Simulation summary

Task: estimate the DFT-PBEsol result for tetragonal MgZnC in P4/nmm (3 + 3 superlattice).
Answer: median energy of the optical transitions 4.114 eV

Task: estimate the HSE06+BSE result for monoclinic magnesium sesquicarbide in C2/m.
Answer: median energy of the optical transitions 5.103 eV

Q: What does evGW0@r²SCAN give for post-perovskite MgGeO3 in Cmcm?
A: The median energy of the optical transitions is 13.79 eV.

Q: What does DD-r²SCANH give for tetragonal ordered SrMg₀.₅Zn₀.₅PF in P4̄m2 (1 + 1 superlattice)?
A: The median energy of the optical transitions is 5.841 eV.

Task: estimate the DFT-HSE06 result for argutite (germanium dioxide).
Answer: median energy of the optical transitions 13.10 eV

Task: estimate the M06 result for monoclinic BiSbNb₂O₈ in Cm (2 + 2 superlattice).
Answer: median energy of the optical transitions 7.915 eV

Task: estimate the DFT-r2SCAN result for monoclinic MgCu₂SnSe₂S₂ in P2 (1 + 1 superlattice).
Answer: median energy of the optical transitions 3.287 eV

Task: estimate the DFT-HSE06 result for monoclinic CaZnP in C2/m.
Answer: median energy of the optical transitions 4.286 eV

Task: estimate the MS2 result for monoclinic Ba₂CPNBr₂ in Cm.
Answer: median energy of the optical transitions 7.142 eV

Task: estimate the DFT (LDA) result for tetragonal aluminum arsenide in P4₂/mnm.
Answer: median energy of the optical transitions 4.175 eV

Task: estimate the DFT-PBEsol result for tetragonal ordered Sn₀.₅Ge₀.₅Se₂ in I4̄ (3 + 3 superlattice).
Answer: median energy of the optical transitions 4.229 eV

Q: What does B3LYP give for chalcopyrite CuBSe2 in I-42d?
A: The median energy of the optical transitions is 6.548 eV.